DFT results

Task: estimate the r²SCAN+SOC result for the Li_Ag defect in Ca₂AgAl₇ (P4mm, #99) (sublattice concentration 1/4).
Answer: ΔE_sub 0.62 eV

Q: What does rev-vdW-DF2 give for a bismuth substitutional on aluminum in CsCl-type AlPd (1 in 16) (remark: doubtful: it includes the strain energy of another functional's geometry)?
A: The ΔE_sub is 2.88 eV.